crystal, symmetry, case, theory, remark, result
amorphous In-Zn mixed oxide with a molar In-to-Zn ratio of 1:2, -, "Zn atom (bonded to 5 O; to 4 O without the defect; 2.49 Å from the defect) at interstitial H (charge -1; as a hydroxyl; nearest metals Zn at 2.4 Å, Zn at 2.5 Å, Zn at 2.5 Å, Zn at 2.5 Å and In at 3.1 Å)", LAK on r2SCAN geometries, "such values missed their lab check; a learned potential made the glass; it may ionize in a larger cell; metals trap two of the electrons, and in HSE06 such forms are almost never as stable as charge +1; includes a lasting rearrangement of the glass", ⁶⁷Zn quadrupole coupling constant (C_Q) -18.4 MHz
C, "Fd-3m, cubic", "brittle cleavage on a (111) plane containing an interstitial hydrogen layer, H coverage 9.12 atoms nm⁻² or 1 per 2 primitive 1×1 cells, no net cell charge, cleavage through a 1.54 Å interlayer gap", r2SCAN, the guests' form in the crystal is probably only metastable, unrelaxed E_sep (opening δ = 0.25 Å) 0.610 J/m2; unrelaxed E_sep (opening δ = 0.4 Å) 1.213 J/m2; unrelaxed E_sep (opening δ = 0.45 Å) 1.418 J/m2; unrelaxed E_sep (opening δ = 0.65 Å) 2.212 J/m2; unrelaxed E_sep (opening δ = 0.9 Å) 3.035 J/m2; unrelaxed E_sep (opening δ = 1.4 Å) 3.725 J/m2